Simulation summary

compound, space group, case, theory, remark, result, measured
GeAt₂, "P6₃mc, no. 186", -, GAM, -, hole effective mass (harmonic mean over directions) 1.157 m_e, -
Mg₆GeO₈, "Fm-3m, no. 225", +1.6% biaxial strain in the (001) plane, r2SCAN+rVV10, doubtful, hole effective mass (harmonic mean over directions) 1.302 m_e, -
InHg₂LiSe₂S₂, "P-4, no. 81", -1% biaxial strain in the (001) plane, rSCAN, -, hole effective mass (harmonic mean over directions) 0.331 m_e, -
brookite titanium dioxide, "Pbca, no. 61", -1.5% biaxial strain in the (001) plane, GFN1-xTB (tight binding), -, hole effective mass (harmonic mean over directions) 3.236 m_e; E_strain 3.786 meV atom⁻¹; ⟨σ_∥⟩ (tension positive) -4.272 GPa, "unstrained TiO2 (anatase, I41/amd): hole mass 0.8 m_e"
BaSrBi4O12, C2/m, "+1.6% biaxial strain in the (001) plane, other dimensions held", optPBE-vdW, -, hole effective mass (harmonic mean over directions) 4.244 m_e, -
Sn₂BiScCa₂O₉, "Cmmm, no. 65", -, MS2, doubtful, hole effective mass (harmonic mean over directions) 1.306 m_e, -
Al₆GaIn₃As₆Sb₄, "C2, no. 5", -1% uniaxial strain along [100], PBEsol, -, hole effective mass (harmonic mean over directions) 0.121 m_e; E_strain 0.484 meV atom⁻¹; longitudinal stress in uniaxial tension (+) or compression (−) -0.555 GPa, -
NbLi₃S₃Se, "R3m, no. 160", -, r²SCAN, doubtful, hole effective mass (harmonic mean over directions) 2.123 m_e, -